According to G₀W₀@r2SCAN, Tl3InZr2O10 (#11) (start: r²SCAN) has a smallest direct quasiparticle gap from G0W0 on top of r2SCAN of 1.84 eV and an energy of the minimum direct gap above Eg in r²SCAN-based G₀W₀ of 0.00 eV.
According to DFT-r2SCAN, lithium metaborate (LiBO2) (#122) has an E_form of -2.55 eV/atom. In the lab, LiBO2 (P21/c) shows a formation enthalpy of -1032.2 kJ/mol (298.15 K).
At the DFT-r2SCAN level, Cu3Cd2Ga (#194) shows a volume per atom of 14.8 Å³/atom.
According to DFT-r2SCAN, Li2Mg3SnP4 (#164) has a shear modulus G of 19 GPa and a Young's modulus (Y) of 50 GPa.
According to DFT-r2SCAN, the (10-14) surface of HfWC2 (R-3m) has an electron work function of 3.52 eV.
At the DFT-r2SCAN level, Cs2Ru8Ir4Al7Ge3Si2 (#139) shows a magnetic moment of 0.00 μB/atom.
According to DD-RSH-CAM, Al5O3N3 (Pmm2) has a theoretical excess of the smallest direct bandgap over the fundamental bandgap at the DD-RSH-CAM level of 0.03 eV.
At the r2SCAN+rVV10 level, Tl(IO3)(SeO4) (P21) shows a volume per atom of 14.8 Å³/atom.